Computed values

| compound | case | theory | remark | result |
|---|---|---|---|---|
| aqueous-phase [Ti(C6H5O7)(OH)2(H2O)]− | distorted octahedral, singlet, ligand bound by 1 alcohol O and 2 carboxyl O, protonated at carboxyl O; ligand, in any protonation state: citrate | ωB97M-V/SMD//B3LYP-D4 with no outer waters | - | E(HOMO) -9.914 eV; lowest unoccupied molecular orbital (LUMO) energy (state may be diffuse) 0.513 eV; solvation energy ΔE_solv in implicit solvent -300.2 kJ mol⁻¹; total dipole moment (COM origin) 13.45 D |
| melt-quenched amorphous InGaZnO4 (quench rate 270 K/ps) | O atom (bonded to 2 In and 1 Ga; 3.87 Å from the defect) at an O vacancy holding one H (charge -1; as H on metal; the missing O was bonded to 2 In, 1 Ga and 1 Zn; nearest metals In at 1.9 Å, Ga at 1.9 Å, Zn at 2.0 Å, In at 2.7 Å and Ga at 3.6 Å) | DFT (r2SCAN) | not checked against measurements; a learned potential made the glass; it may ionize in a larger cell; metals trap two of the electrons, and in HSE06 such forms are almost never as stable as charge +1; without the cell's charged background, about 0.2 eV higher per unit of positive charge; with the core hole its sign may differ | initial-state O 1s core-level binding energy shift relative to the O average in the defect-free film -0.47 eV; defect-induced initial-state shift in the O 1s binding energy of the same atom -0.10 eV |
| β-Si3N4(0001) with 6.0 NH2 and 6.0 NH per nm² | band of the rock of SiH3 bonded to N (the lower in wavenumber of 2 such; one mode per cell) at the reacting site after the step N-H* + SiH3(NiPr2) → N-SiH3* + HNiPr2, 1.5 nm² cell | DFT-PBEsol | such values missed their lab check in r2SCAN+rVV10; the product may have lower forms | vibrational frequency in the harmonic approximation 711 cm⁻¹ |
| clean Si(001)-2×1, strained by +1.5% in its plane | reaction SiH4(g) → SiH3* + H* (dissociative adsorption) at the two atoms of one dimer (bare Si and bare Si), 2.44 nm² cell | transition-state theory on HSE06-D3(BJ)//r2SCAN+rVV10 | r2SCAN+rVV10 missed its lab check on barriers | log10 of the gas-surface reaction rate in s⁻¹ per free site at a reactant gas pressure of 1 Torr and 400 °C 4.4; log10 of the gas-surface reaction rate in s⁻¹ per free site at a reactant gas pressure of 1 Torr and 600 °C 4.1; log10 of the gas-surface reaction rate in s⁻¹ per free site at a reactant gas pressure of 1 Torr and 800 °C 3.9; log10 of the gas-surface reaction rate in s⁻¹ per free site at a reactant gas pressure of 1 Torr and 1000 °C 3.9; log10(k/s⁻¹) from the adsorbed state at 400 °C 10.5; log10(k/s⁻¹) from the adsorbed state at 600 °C 10.8 |